film of Pt(001) on KCl(110)
functional: r2SCAN+rVV10 with HSE06 band edges
n-type barrier height: 3.16 eV

tetragonal YSi<sub>2</sub>(001)/ScN(100) interface
functional: r2SCAN+rVV10 with HSE06 band edges
remark: this method failed a lab check: a barrier's change between two metals on one substrate
n-type barrier height: -0.0603 eV
p-type barrier height: 0.984 eV

Fm-3m Ag(100) on Pm-3m KZnF3(100), fit 3
functional: r2SCAN+rVV10 with HSE06 band edges
remark: this method failed a lab check: a barrier's change between two metals on one substrate
n-type barrier height: 2.45 eV
p-type barrier height: 3.93 eV

Ti<sub>3</sub>AlN(100)/BaMg<sub>2</sub>Bi<sub>2</sub>(0001) interface
functional: r2SCAN+rVV10 with HSE06 band edges
remark: this method failed a lab check: a barrier's change between two metals on one substrate
n-type barrier height: 0.203 eV